{"compound": "amorphous In-Ga-O with In:Ga = 3:1", "system": "O atom (bonded to 4 In at 2.13 to 2.20 Å), defect-free, quenched sample 7", "method": "r2SCAN", "remark": "such values missed their lab check; a learned potential made the glass; the sign means little, as η is near 1", "electric quadrupole coupling constant C_Q of the O-17 nucleus [MHz]": 1.16, "quadrupole asymmetry parameter η": 0.92}
{"compound": "amorphous In-Zn-O with In:Zn = 1:1", "system": "O atom (bonded to 1 In and 3 Zn; 3.87 Å from the defect) at interstitial H (charge +1; as a hydroxyl; nearest metals Zn at 2.3 Å, Zn at 2.3 Å, Zn at 2.6 Å, Zn at 2.9 Å and In at 3.0 Å)", "method": "r2SCAN", "remark": "such values missed their lab check; a learned potential made the glass", "electric quadrupole coupling constant C_Q of the O-17 nucleus [MHz]": -2.57, "quadrupole asymmetry parameter η": 0.62}
{"compound": "amorphous In-Zn-O with In:Zn = 2:1", "system": "O atom (bonded to 2 In and 1 Zn; to 3 In and 1 Zn without the defect; 1.60 Å from the defect) at an O vacancy (charge +2; the missing O was bonded to 3 In and 1 Zn; nearest metals In at 2.3 Å, In at 2.5 Å, In at 2.6 Å, In at 2.8 Å and Zn at 2.9 Å)", "method": "r2SCAN", "remark": "such values missed their lab check; a learned potential made the glass; includes a lasting rearrangement of the glass", "electric quadrupole coupling constant C_Q of the O-17 nucleus [MHz]": -4.68, "quadrupole asymmetry parameter η": 0.70}
{"compound": "amorphous In-Ga-O with In:Ga = 2:1", "system": "O atom (bonded to 2 In and 1 Ga; to 3 In and 1 Ga without the defect; 2.95 Å from the defect) at an O vacancy (charge +2; the missing O was bonded to 1 In and 2 Ga; nearest metals Ga at 2.6 Å, In at 2.7 Å, In at 2.9 Å, Ga at 2.9 Å and Ga at 3.5 Å)", "method": "r2SCAN", "remark": "such values missed their lab check; a learned potential made the glass; includes a lasting rearrangement of the glass", "electric quadrupole coupling constant C_Q of the O-17 nucleus [MHz]": 5.10, "quadrupole asymmetry parameter η": 0.81}
{"compound": "amorphous Ga-Zn-O with Ga:Zn = 5:1", "system": "O atom (bonded to 2 Ga and 1 Zn; 3.07 Å from the defect) at interstitial H (charge -1; as a hydroxyl; nearest metals Ga at 2.5 Å, Ga at 2.5 Å, Ga at 2.5 Å, Zn at 2.6 Å and Ga at 3.2 Å)", "method": "r2SCAN", "remark": "such values missed their lab check; a learned potential made the glass; metals trap two of the electrons", "electric quadrupole coupling constant C_Q of the O-17 nucleus [MHz]": 5.53, "quadrupole asymmetry parameter η": 0.36}
{"compound": "amorphous InGaZnO4 of low density (4.75 g/cm³)", "system": "O atom (bonded to 1 In, 1 Ga and 1 Zn; 2.74 Å from the defect) at an O vacancy holding two H (charge 0; as two H on metals; the missing O was bonded to 2 In, 1 Ga and 1 Zn; nearest metals In at 2.0 Å, Ga at 2.3 Å, Zn at 2.6 Å, In at 2.6 Å and Zn at 3.5 Å)", "method": "r2SCAN", "remark": "such values missed their lab check; a learned potential made the glass; includes a lasting rearrangement of the glass", "electric quadrupole coupling constant C_Q of the O-17 nucleus [MHz]": 5.32, "quadrupole asymmetry parameter η": 0.02}
{"compound": "amorphous In-Ga-Zn oxide (In:Ga:Zn = 4:1:1)", "system": "O atom (bonded to 2 In and 1 Ga; 2.57 Å from the defect) at interstitial H (charge -1; as a hydroxyl; nearest metals In at 2.6 Å, In at 2.7 Å, In at 2.7 Å, In at 3.0 Å and In at 3.1 Å)", "method": "LAK on r2SCAN geometries", "remark": "such values missed their lab check; a learned potential made the glass; it may ionize in a larger cell; metals trap two of the electrons, and in HSE06 such forms are almost never as stable as charge +1", "electric quadrupole coupling constant C_Q of the O-17 nucleus [MHz]": 4.71}
{"compound": "a-In–Ga–Zn–O with cation ratio In:Ga:Zn = 2:1:1", "system": "O atom (bonded to 3 In and 1 Ga; 3.13 Å from the defect) at an O vacancy holding one H (charge +1; as H on metal; the missing O was bonded to 3 In; nearest metals In at 1.9 Å, In at 2.1 Å, In at 2.3 Å, In at 3.1 Å and Ga at 3.3 Å)", "method": "LAK on r2SCAN geometries", "remark": "such values missed their lab check; a learned potential made the glass", "electric quadrupole coupling constant C_Q of the O-17 nucleus [MHz]": -2.23}
{"compound": "amorphous In-Ga-O with In:Ga = 1:2", "system": "O atom (bonded to 2 In and 1 Ga; 3.50 Å from the defect) at an O vacancy (charge 0; the missing O was bonded to 1 In and 2 Ga; nearest metals Ga at 1.2 Å, In at 2.2 Å, Ga at 2.6 Å, Ga at 2.8 Å and Ga at 3.5 Å)", "method": "r2SCAN", "remark": "such values missed their lab check; a learned potential made the glass", "electric quadrupole coupling constant C_Q of the O-17 nucleus [MHz]": 4.09, "quadrupole asymmetry parameter η": 0.31}
{"compound": "amorphous In-Ga-Zn oxide (In:Ga:Zn = 3:2:1)", "system": "O atom (bonded to 1 In, 1 Ga and 1 Zn; 3.51 Å from the defect) at an O vacancy (charge +2; the missing O was bonded to 1 In and 2 Ga; nearest metals Ga at 1.9 Å, Ga at 2.1 Å, In at 2.1 Å, In at 3.3 Å and Ga at 3.5 Å)", "method": "HSE06 on r2SCAN geometries", "remark": "such values missed their lab check; a learned potential made the glass; includes a lasting rearrangement of the glass", "electric quadrupole coupling constant C_Q of the O-17 nucleus [MHz]": 3.62}
{"compound": "a-In–Ga–Zn–O with cation ratio In:Ga:Zn = 1:2:1", "system": "O atom (bonded to 2 Ga and 2 Zn at 1.85 to 2.17 Å), defect-free, quenched sample 8", "method": "HSE06 on r2SCAN geometries", "remark": "such values missed their lab check; a learned potential made the glass", "electric quadrupole coupling constant C_Q of the O-17 nucleus [MHz]": -2.19}
{"compound": "amorphous Ga-Zn-O with Ga:Zn = 1:1", "system": "O atom (bonded to 1 Ga and 3 Zn; 3.22 Å from the defect) at an O vacancy (charge 0; the missing O was bonded to 1 Ga and 2 Zn; nearest metals Ga at 1.5 Å, Zn at 1.6 Å, Zn at 1.7 Å, Zn at 3.5 Å and Zn at 3.6 Å)", "method": "HSE06 on r2SCAN geometries", "remark": "such values missed their lab check; a learned potential made the glass", "electric quadrupole coupling constant C_Q of the O-17 nucleus [MHz]": 3.75}
{"compound": "a-In–Ga–Zn–O with cation ratio In:Ga:Zn = 3:1:2", "system": "O atom (bonded to 1 In, 1 Ga and 1 Zn; 2.93 Å from the defect) at an O vacancy holding one H (charge +1; as H on metal; the missing O was bonded to 1 In and 2 Zn; nearest metals Zn at 1.9 Å, Zn at 2.0 Å, In at 2.1 Å, In at 3.3 Å and Ga at 3.4 Å)", "method": "HSE06 on r2SCAN geometries", "remark": "such values missed their lab check; a learned potential made the glass; the sign means little, as η is near 1", "electric quadrupole coupling constant C_Q of the O-17 nucleus [MHz]": -4.05}
{"compound": "amorphous In-Ga-Zn oxide (In:Ga:Zn = 1:3:6)", "system": "O atom (bonded to 2 Ga and 1 Zn; 3.84 Å from the defect) at interstitial H (charge +1; as a hydroxyl; nearest metals Zn at 2.3 Å, Zn at 2.4 Å, Zn at 2.8 Å, Zn at 2.9 Å and In at 2.9 Å)", "method": "HSE06 on r2SCAN geometries", "remark": "such values missed their lab check; a learned potential made the glass", "electric quadrupole coupling constant C_Q of the O-17 nucleus [MHz]": 5.24}
{"compound": "amorphous In-Ga-O with In:Ga = 1:1", "system": "O atom (bonded to 2 In and 2 Ga; 3.08 Å from the defect) at interstitial H (charge -1; as a hydroxyl; nearest metals Ga at 2.3 Å, Ga at 2.6 Å, In at 2.6 Å, In at 2.9 Å and Ga at 3.1 Å)", "method": "HSE06 on r2SCAN geometries", "remark": "such values missed their lab check; a learned potential made the glass; metals trap two of the electrons, and in HSE06 such forms are almost never as stable as charge +1; includes a lasting rearrangement of the glass", "electric quadrupole coupling constant C_Q of the O-17 nucleus [MHz]": -3.98}
{"compound": "non-crystalline In2O3", "system": "O atom (bonded to 3 In; 2.70 Å from the defect) at interstitial H (charge -1; as H on metal; nearest metals In at 1.9 Å, In at 2.8 Å, In at 2.8 Å, In at 3.1 Å and In at 3.5 Å)", "method": "HSE06 on r2SCAN geometries", "remark": "such values missed their lab check; a learned potential made the glass; usually not the lowest form at this charge", "electric quadrupole coupling constant C_Q of the O-17 nucleus [MHz]": 6.11}
{"compound": "amorphous Ga-Zn-O with Ga:Zn = 2:1", "system": "O atom (bonded to 2 Ga and 1 Zn; 3.19 Å from the defect) at an O vacancy (charge +2; the missing O was bonded to 3 Ga; nearest metals Ga at 1.9 Å, Ga at 1.9 Å, Ga at 2.1 Å, Ga at 3.2 Å and Zn at 3.5 Å)", "method": "r2SCAN", "remark": "such values missed their lab check; a learned potential made the glass; includes a lasting rearrangement of the glass", "electric quadrupole coupling constant C_Q of the O-17 nucleus [MHz]": 4.31, "quadrupole asymmetry parameter η": 0.34}
{"compound": "amorphous In-Zn-O with In:Zn = 1:2", "system": "O atom (bonded to 3 In and 1 Zn at 1.96 to 2.59 Å), defect-free, quenched sample 4", "method": "r2SCAN", "remark": "such values missed their lab check; a learned potential made the glass", "electric quadrupole coupling constant C_Q of the O-17 nucleus [MHz]": 2.40, "quadrupole asymmetry parameter η": 0.75}
{"compound": "a-In–Ga–Zn–O with cation ratio In:Ga:Zn = 2:3:1", "system": "O atom (bonded to 3 Ga; 3.55 Å from the defect) at an O vacancy holding one H (charge -1; as H on metal; the missing O was bonded to 1 In, 1 Ga and 1 Zn; nearest metals In at 1.8 Å, Zn at 2.1 Å, Ga at 2.3 Å, In at 3.2 Å and In at 3.3 Å)", "method": "HSE06 on r2SCAN geometries", "remark": "such values missed their lab check; a learned potential made the glass; it may ionize in a larger cell; metals trap two of the electrons, and in HSE06 such forms are almost never as stable as charge +1; includes a lasting rearrangement of the glass", "electric quadrupole coupling constant C_Q of the O-17 nucleus [MHz]": 5.97}
{"compound": "a-In–Ga–Zn–O with cation ratio In:Ga:Zn = 3:1:1", "system": "O atom (bonded to 4 In; 3.87 Å from the defect) at an O vacancy (charge +2; the missing O was bonded to 1 In and 2 Ga; nearest metals Ga at 2.1 Å, Ga at 2.2 Å, In at 2.8 Å, In at 3.4 Å and In at 3.5 Å)", "method": "LAK on r2SCAN geometries", "remark": "such values missed their lab check; a learned potential made the glass", "electric quadrupole coupling constant C_Q of the O-17 nucleus [MHz]": 1.80}
{"compound": "amorphous Ga-Zn oxide (Ga:Zn = 1:2)", "system": "O atom (bonded to 1 Ga and 2 Zn; 2.96 Å from the defect) at interstitial H (charge -1; as a hydroxyl; nearest metals Zn at 2.5 Å, Zn at 2.6 Å, Ga at 2.7 Å, Zn at 2.7 Å and Ga at 2.7 Å)", "method": "LAK on r2SCAN geometries", "remark": "such values missed their lab check; a learned potential made the glass; metals trap two of the electrons, and in HSE06 such forms are almost never as stable as charge +1; includes a lasting rearrangement of the glass", "electric quadrupole coupling constant C_Q of the O-17 nucleus [MHz]": -3.56}
{"compound": "a-In–Ga–Zn–O with cation ratio In:Ga:Zn = 1:4:1", "system": "O atom (bonded to 2 In and 2 Ga; 3.91 Å from the defect) at interstitial H (charge +1; as a hydroxyl; nearest metals Ga at 2.4 Å, Ga at 2.4 Å, Ga at 2.7 Å, In at 3.1 Å and Ga at 3.1 Å)", "method": "r2SCAN", "remark": "such values missed their lab check; a learned potential made the glass", "electric quadrupole coupling constant C_Q of the O-17 nucleus [MHz]": -2.18, "quadrupole asymmetry parameter η": 0.31}
{"compound": "amorphous In-Zn-O with In:Zn = 1:5", "system": "O atom (bonded to 3 In and 1 Zn at 2.05 to 2.29 Å), defect-free, quenched sample 5", "method": "r2SCAN", "remark": "such values missed their lab check; a learned potential made the glass", "electric quadrupole coupling constant C_Q of the O-17 nucleus [MHz]": 2.30, "quadrupole asymmetry parameter η": 0.81}
{"compound": "amorphous Ga-Zn-O with Ga:Zn = 1:5", "system": "O atom (bonded to 4 Zn at 1.96 to 2.05 Å) (the lower in coupling of 2 such), defect-free, quenched sample 6", "method": "r2SCAN", "remark": "such values missed their lab check; a learned potential made the glass; the sign means little, as η is near 1", "electric quadrupole coupling constant C_Q of the O-17 nucleus [MHz]": -2.10, "quadrupole asymmetry parameter η": 0.91}
{"compound": "a-In–Ga–Zn–O with cation ratio In:Ga:Zn = 1:1:2", "system": "O atom (bonded to 1 In, 1 Ga and 1 Zn; 3.41 Å from the defect) at interstitial H (charge -1; as H on metal; nearest metals Zn at 1.6 Å, Ga at 1.7 Å, Ga at 3.5 Å, In at 3.5 Å and In at 3.6 Å)", "method": "LAK on r2SCAN geometries", "remark": "such values missed their lab check; a learned potential made the glass; usually not the lowest form at this charge", "electric quadrupole coupling constant C_Q of the O-17 nucleus [MHz]": 4.41}
{"compound": "a-In–Ga–Zn–O with cation ratio In:Ga:Zn = 5:1:6", "system": "O atom (bonded to 1 In, 1 Ga and 1 Zn at 1.83 to 2.09 Å), defect-free, quenched sample 5", "method": "r2SCAN", "remark": "such values missed their lab check; a learned potential made the glass", "electric quadrupole coupling constant C_Q of the O-17 nucleus [MHz]": 4.71, "quadrupole asymmetry parameter η": 0.41}
{"compound": "amorphous In-Zn-O with In:Zn = 5:1", "system": "O atom (bonded to 1 In and 3 Zn; 3.93 Å from the defect) at an O vacancy (charge +2; the missing O was bonded to 4 In; nearest metals In at 2.0 Å, In at 2.5 Å, In at 2.9 Å, In at 3.0 Å and Zn at 3.2 Å)", "method": "HSE06 on r2SCAN geometries", "remark": "such values missed their lab check; a learned potential made the glass; includes a lasting rearrangement of the glass", "electric quadrupole coupling constant C_Q of the O-17 nucleus [MHz]": 2.45}
{"compound": "a-In–Ga–Zn–O with cation ratio In:Ga:Zn = 2:1:3", "system": "O atom (bonded to 2 Ga and 1 Zn; 1.84 Å from the defect) at an O vacancy (charge +2; the missing O was bonded to 1 Ga and 3 Zn; nearest metals Zn at 2.2 Å, Ga at 2.2 Å, Zn at 2.2 Å, Zn at 2.6 Å and Ga at 3.2 Å)", "method": "LAK on r2SCAN geometries", "remark": "such values missed their lab check; a learned potential made the glass; includes a lasting rearrangement of the glass", "electric quadrupole coupling constant C_Q of the O-17 nucleus [MHz]": 4.13}
{"compound": "amorphous In-Zn-O with In:Zn = 1:3", "system": "O atom (bonded to 1 In and 3 Zn at 1.87 to 2.23 Å), defect-free, quenched sample 7", "method": "r2SCAN", "remark": "such values missed their lab check; a learned potential made the glass; the sign means little, as η is near 1", "electric quadrupole coupling constant C_Q of the O-17 nucleus [MHz]": -2.71, "quadrupole asymmetry parameter η": 0.95}
{"compound": "a-In–Ga–Zn–O with cation ratio In:Ga:Zn = 2:1:2", "system": "O atom (bonded to 1 In, 1 Ga and 2 Zn; to 1 Ga and 2 Zn without the defect; 2.96 Å from the defect) at an O vacancy with one H 2.2 Å away (charge -1; as H on metal; the missing O was bonded to 1 In and 3 Zn; the metals nearest to the vacant site are Zn at 1.5 Å, In at 1.9 Å, Zn at 2.4 Å, Zn at 2.5 Å and Zn at 3.7 Å)", "method": "r2SCAN", "remark": "such values missed their lab check; a learned potential made the glass; metals trap two of the electrons, and in HSE06 such forms are almost never as stable as charge +1", "electric quadrupole coupling constant C_Q of the O-17 nucleus [MHz]": -2.11, "quadrupole asymmetry parameter η": 0.32}
{"compound": "amorphous In-Ga-O with In:Ga = 1:5", "system": "O atom (bonded to 3 Ga; 2.88 Å from the defect) at an O vacancy (charge +2; the missing O was bonded to 3 Ga; nearest metals Ga at 1.4 Å, Ga at 2.2 Å, Ga at 2.4 Å, Ga at 3.4 Å and Ga at 3.5 Å)", "method": "r2SCAN", "remark": "such values missed their lab check; a learned potential made the glass; the structure isn't a minimum in HSE06; includes a lasting rearrangement of the glass", "electric quadrupole coupling constant C_Q of the O-17 nucleus [MHz]": 4.26, "quadrupole asymmetry parameter η": 0.67}
{"compound": "amorphous In-Ga-Zn oxide (In:Ga:Zn = 1:3:2)", "system": "O atom (bonded to 2 Ga and 1 Zn; to 1 Ga and 2 Zn without the defect; 2.62 Å from the defect) at an O vacancy with one H 2.1 Å away (charge -1; as H on metal; the missing O was bonded to 1 In, 1 Ga and 1 Zn; the metals nearest to the vacant site are Zn at 1.5 Å, Ga at 1.6 Å, In at 2.4 Å, Ga at 3.1 Å and Zn at 3.3 Å)", "method": "LAK on r2SCAN geometries", "remark": "such values missed their lab check; a learned potential made the glass; the structure isn't a minimum in HSE06; metals trap two of the electrons, and in HSE06 such forms are almost never as stable as charge +1", "electric quadrupole coupling constant C_Q of the O-17 nucleus [MHz]": 5.38}